First-principles data

hybrid DFT (HSE06) run on double perovskite ScAgCs₂Br₆ finished: crystal density = 4.372 g/cm³, average nearest-neighbor distance ⟨dNN⟩ = 2.932 Å, lattice constant a = 11.09 Å, avg. NN distance at the Sc site (6 neighbors) = 2.655 Å
hybrid DFT (HSE06) run on ordered Sr₀.₅Ca₀.₅AuGa (space group P3̄m1), +1.5% uniaxial strain along [1-100], other dimensions held finished: electronic density of states near the Fermi level (within about 0.2 eV) = 0.441 states/eV per atom, E_strain = 1.658 meV atom⁻¹, longitudinal stress in uniaxial tension (+) or compression (−) = 1.584 GPa